Q: What does r2SCAN+rVV10 give for Zn-doped zinc-blende BeO (41.7% of cations replaced) (unstressed, disorder represented by a single Be28Zn20O48 quasirandom cell)?
A: The mean Bader charge of Be is 1.76 e, the mean Bader charge of Zn is 1.27 e and the mean Bader charge of O is -1.56 e.